Mg2Cd2Se3Te in R3m by DFT-PBEsol → atomic volume 28.6 Å3/atom
In8N3As5 in Pmm2, Se substituting for As (site 1 of 3), 1 in 10 by DFT-HSE06 → calculated energy separation between the highest filled and lowest empty states 0.000 eV
CuFeBr2I2 in C2, neutral He interstitial, 30-atom cell by r2SCANh (remark: not the ground state) → calculated largest E_g near the Fermi energy 1.323 eV, calculated energy separation between the highest filled and lowest empty states 1.323 eV, total spin magnetic moment of the cell 25 μ_B, maximum site-projected spin moment 3.840 μ_B
ordered Mg0.25Cd0.75Te in P-43m by DFT-PBEsol → atomic volume 34.0 Å3/atom
LaZn2GaGe in Cmme, Al substituting for Ge (Al(Ge)), substituted fraction x = 1/6 by HSEsol → N(E) within ~0.4 eV of E_F 0.179 states/eV per atom
TlSe-type In0.5Ga0.5Te, Rh substituting for Ga (Rh(Ga)), substituted fraction x = 1/8 by DFT-r2SCAN → substitution energy 1.64 eV
Ga2Te5 in C2/m, neutral Ga vacancy, 35-atom cell, Te-rich by HSE06+D3(BJ) (remark: doubtful: it includes the strain energy of another functional's geometry) → formation energy E_f 1.99 eV
ScNbCo2 in P4/mmm by DFT-PBEsol → lattice parameter along the a axis 3.031 Å, length of lattice vector c 6.274 Å, crystallographic density D_x 7.369 g/cm3, mean nearest-neighbour distance 2.620 Å, minimum distance between any two atoms 2.582 Å